{"formula": "Mo₂Ta₂SrBa₃O₁₂", "sg": "Pn3̄m", "xc": "DFT-r2SCAN", "B0 [GPa]": 174}
{"formula": "MoHfC₂", "sg": "R3m", "xc": "DFT-r2SCAN", "B0 [GPa]": 294}
{"formula": "GeSeS", "sg": "I2₁2₁2₁", "xc": "r2SCAN+rVV10", "B0 [GPa]": 25}
{"formula": "Ca2CuGe2As", "sg": "R3m", "xc": "DFT-r2SCAN", "B0 [GPa]": 63}
{"formula": "CrPoI", "sg": "P3̄m1", "xc": "r2SCAN+rVV10", "B0 [GPa]": 27}
{"formula": "NiMn₃", "sg": "P4/mmm", "xc": "DFT-r2SCAN", "B0 [GPa]": 106}
{"formula": "MnPd2Al6", "sg": "I4/mmm", "xc": "DFT-r2SCAN", "B0 [GPa]": 99}
{"formula": "InY₂Li₃F₁₂", "sg": "C2/c", "xc": "DFT-r2SCAN", "B0 [GPa]": 91}
{"formula": "PbCu6O8", "sg": "Fm-3m", "xc": "r2SCAN+U", "B0 [GPa]": 140}
{"formula": "PdRh₃Fe₄", "sg": "Im3̄m", "xc": "DFT-r2SCAN", "B0 [GPa]": 201}
{"formula": "AlNiCo₃Si₃", "sg": "P1", "xc": "DFT-r2SCAN", "B0 [GPa]": 223}
{"formula": "spinel cobalt(II) orthosilicate", "measured": "bulk modulus 203 GPa (γ, spinel, isothermal, K' fitted simultaneously, hydrostatic compression X-ray diffraction)", "xc": "r2SCAN+U", "B0 [GPa]": 212}
{"formula": "YMn₂Cm₂O₄NCl₂", "sg": "P4̄m2", "xc": "DFT-r2SCAN", "B0 [GPa]": 65}
{"formula": "zavaritskite (bismuth oxide fluoride)", "sg": "P4/nmm", "xc": "DFT-r2SCAN", "B0 [GPa]": 101}
{"formula": "Mn₂Nb₂Si", "sg": "C2/m", "xc": "DFT-r2SCAN", "B0 [GPa]": 154}
{"formula": "HfMn2Be3", "sg": "P6/mmm", "xc": "DFT-r2SCAN", "B0 [GPa]": 115}
{"formula": "VTaC₂", "sg": "R3̄m", "case": "spin polarisation off", "xc": "DFT-r2SCAN", "B0 [GPa]": 320}
{"formula": "Zn4SbSe2Br", "sg": "I-42m", "xc": "DFT-r2SCAN", "B0 [GPa]": 48}
{"formula": "Al₄VTi", "sg": "P4/nmm", "xc": "DFT-r2SCAN", "B0 [GPa]": 127}
{"formula": "Mn2PN3", "sg": "Cmc21", "xc": "DFT-r2SCAN", "B0 [GPa]": 164}
{"formula": "YFeIr", "sg": "Cmcm", "xc": "DFT-r2SCAN", "B0 [GPa]": 146}
{"formula": "cubic BaF2", "sg": "Fm-3m", "measured": "bulk modulus 58.4 GPa (298 K, adiabatic, from single-crystal elastic constants, ultrasonic)", "xc": "DFT-r2SCAN", "B0 [GPa]": 61}
{"formula": "ruthenium(IV) oxide", "sg": "I4/m", "measured": "RuO2 (phase not stated): bulk modulus 270 GPa (single crystal, isothermal, K' assumed 4, diamond anvil cell XRD)", "xc": "DFT-r2SCAN", "B0 [GPa]": 125}
{"formula": "L12 SnMg₃", "xc": "DFT-r2SCAN", "B0 [GPa]": 48}
{"formula": "LaCF", "sg": "C2/m", "xc": "r2SCAN+rVV10", "B0 [GPa]": 96}
{"formula": "TiMgO₂", "sg": "R3̄m", "xc": "DFT-r2SCAN", "B0 [GPa]": 177}
{"formula": "Co₄Mn₂GeP", "sg": "I4₁/amd", "xc": "DFT-r2SCAN", "B0 [GPa]": 222}
{"formula": "SnPO₃Cl₃", "sg": "P1̄", "xc": "DFT-r2SCAN", "B0 [GPa]": 6}
{"formula": "Mn₈Ti₃Sc", "sg": "R3m", "xc": "DFT-PBEsol", "B0 [GPa]": 215}
{"formula": "MoW₂Si₃", "sg": "P4/nmm", "xc": "DFT-r2SCAN", "B0 [GPa]": 249}
{"formula": "Sn₂AlMn₁₂Nb₃Ti₆", "sg": "P3̄m1", "xc": "DFT-r2SCAN", "B0 [GPa]": 74}
{"formula": "post-perovskite magnesium metagermanate", "measured": "MgGeO3 (ilmenite structure, R-3): bulk modulus 187 GPa (isothermal, pressure derivative assumed 4, static compression)", "xc": "DFT-r2SCAN", "B0 [GPa]": 190}